Crystal & Method & Remark & Dielectric constant κ (static) \\
\hline
Si-Al-Zr-O-N glass (cation ratio Si:Al:Zr = 61:30:9, N/(N+O) = 0.51) & r2SCAN & a learned potential made the glass & 8.843 \\